Within GLLB-SC, cubic KCdF3 [Pm-3m] (remark: doubtful) is found to have a hole mass (harmonic mean over directions) of 0.961 m_e. W$_{3}$MoSSe$_{7}$ [P3m1] (+1% biaxial strain in the (0001) plane) was studied in GFN1-xTB (tight binding), where its hole mass (harmonic mean over directions) equals 0.804 m_e, its energy relative to the unstrained cell equals 2.213 meV/atom and its mean in-plane stress, positive in tension equals 1.857 GPa.